First-principles data

1. amorphous SiO2 with 4.1 OH per nm², reaction (O)2Ta(NMe2)3* + H2O → (O)2Ta(NMe2)2(OH)* + HNMe2 (co-reactant's ligand exchange; following O-H* + Ta(NMe2)5 → O-Ta(NMe2)4* + HNMe2 and then O-H* + O-Ta(NMe2)4* → (O)2Ta(NMe2)3* + HNMe2; the grafted Ta is bonded to two O of the surface), 1.45 nm² cell: transition-state theory on HSE06-D3(BJ)//r2SCAN+rVV10 with a ωB97M-V cluster correction (remark: r2SCAN+rVV10 missed its lab check on barriers; a higher saddle may lie on the way; one patch of a glass that a learned potential made) log10 of the rate constant of crossing the barrier in s⁻¹ (from the adsorbed state, 300 °C) 7.8, log10 of the rate constant of crossing the barrier in s⁻¹ (from the adsorbed state, 400 °C) 8.4
2. amorphous In-Ga-Zn oxide (In:Ga:Zn = 1:2:1), O atom (neighbours Ga at 1.83 Å (which has 4 O), Ga at 1.85 Å (5 O), Zn at 1.97 Å (4 O), Ga at 2.31 Å (4 O); 3.03 Å from the defect) at an O vacancy (charge 0; the missing O was bonded to 1 In and 2 Ga; nearest metals Ga at 1.5 Å, Ga at 1.6 Å, In at 2.3 Å, Zn at 2.9 Å and Zn at 2.9 Å), 1 eV broadening, energy scale calibrated to ZnO's measured peak: LAK with a full core hole on r2SCAN geometries (remark: not checked against measurements; a learned potential made the glass) peak cross-section of the O K-edge absorption (the only peak) 1.04 Mb
3. the gas-phase protolysis TaH3Cp2 + N2H4 → TaH2(NH2NH)Cp2 + H2: ωB97M-V//ωB97X-D3(BJ) (remark: this method missed its lab check on activation energies; part of the path wasn't followed, so the barrier may be higher) activation enthalpy at 298 K (from separated reactants, singlet path) 190.9 kJ/mol
4. adsorbate-free Si(001)-(2x1), band of the symmetric C-H stretch of CH3 bonded to Ge (one mode per cell) at the reacting site after the step GeH3CH3(g) → GeH2CH3* + H* (at the two atoms of one dimer (bare Si and bare Si)), slab model with a cell area of 2.4 nm²: rev-vdW-DF2 (remark: the product may have lower forms) harmonic wavenumber 2941 cm-1
5. gas-phase ion-pair formation e⁻ + CoCp(NCMe) → CoCp⁻ + MeCN⁺ + e⁻, NCMe: acetonitrile: B2GP-PLYP-D3(BJ)//ωB97X-D3(BJ) (remark: not checked against measurements; a ground state's spin is unsure; spin-contaminated; a structure keeps a stray imaginary mode) thermochemical threshold energy at 0 K 12.21 eV
6. reaction SiHCl3* → SiHCl2* + Cl* on Si-terminated MnP-type RhSi(011) (axes b < a < c) precovered with 3.8 CH2CHCH2 per nm², periodic surface cell of 1.58 square nanometres: RPBE//rev-vdW-DF2 (remark: the layer has a lower arrangement that the search missed; the layer rearranges into a higher form than its reference, and a lower one may exist; the saddle is mainly another motion than the bond's breaking; further bonds break past the saddle) activation barrier from the adsorbed reactant 0.93 eV
7. amorphous Zn2SiO4 network, reaction Zn-O + HF → Zn-F + H-O of one molecule with one Zn-O bond, one typical site: 2.05 Å bond, attacked Zn with 4 O neighbors, leaving O with 1 Si and 2 Zn neighbors, angles to the bond 104° and 116°: r2SCAN+rVV10 (remark: a learned potential made the glass; other bonds change too; rough, as the saddle's unstable mode wasn't resolved) zero-point correction to the transition-state energy (relative to the free gas and the empty glass) 0.07 eV
8. amorphous indium gallium zinc oxide with an atomic ratio of In:Ga:Zn = 2:1:3, O atom (neighbours Ga at 1.77 Å (which has 4 O), Zn at 1.88 Å (4 O), Zn at 1.97 Å (4 O)), quenched sample no. 2, free of defects, convolved with a 1 eV broadening function, energies calibrated on the observed peak of ZnO: r2SCAN with half a core hole (remark: such values missed their lab check; a learned potential made the glass) onset of the O K-edge absorption (where the cross-section reaches 0.25 Mb) 532.58 eV, centroid of the O K-edge absorption (over 528 to 548 eV) 539.19 eV, peak energy of the O K-edge absorption (1st of 2 peaks) 537.7 eV, peak energy of the O K-edge absorption (2nd of 2 peaks) 542.2 eV
9. dmap release from adsorbed Al(dmap)(CH3), Al(dmap)(CH3)* → Al(CH3)* + dmap*, on Al-terminated NiAl(100), dmap: 1-dimethylamino-2-propoxide: rev-vdW-DF2 (remark: this method missed its lab check; the barrier may be far too high, as the path may not begin at the reactant's lowest pose; DFT didn't follow the whole path) activation barrier from the adsorbed reactant 0.53 eV
10. CH3OH* → CH3O* + H* on Mo(110) precovered with 10.7 O/nm², periodic surface cell of 1.12 square nanometres: rev-vdW-DF2 (remark: the layer has a lower arrangement that the search missed) O-H distance in the transition state (breaking bond) 1.30 Å, magnitude of the transition state's imaginary frequency (rigid slab) 1435 cm-1, net Bader charge on the adsorbate in the transition state -0.31 e, zero-point correction to the forward barrier -0.19 eV
11. amorphous In-Ga-Zn oxide (In:Ga:Zn = 2:3:1), O atom (bonded to 2 Ga and 2 Zn; 3.95 Å from the defect) at an O vacancy holding two H (charge +2; as one H on metal and a hydroxyl; the missing O was bonded to 2 In and 2 Ga; nearest metals Ga at 1.9 Å, Ga at 2.4 Å, In at 2.5 Å, In at 3.0 Å and In at 3.4 Å): LAK on r2SCAN geometries (remark: such values missed their lab check; a learned potential made the glass) quadrupole coupling C_Q of ¹⁷O 3.68 MHz
12. an extra Al atom in amorphous GeSe2, charge +3, mean over cells' lowest sites: DFT (r2SCAN) (remark: this method missed its lab check; a learned potential made the glass; the guest binds to a flaw of the glass in some cells) distance from Al to its nearest atom 2.34 Å